Simulation summary

Ca2HNaO9Si3 (space group P-1, #2), O-site N (N_O), 2i site at (0.23, 0.59, 0.6), under the growth conditions most favorable for the defect by r2SCAN with HSE06 band edges -> formation energy with Fermi level in mid gap 3.10 eV
Mn23C6 (space group Fm-3m), (111) surface, ending in 3 Mn over 3 Mn and 2 C by DFT (r2SCAN) -> surface energy 1.77 J/m2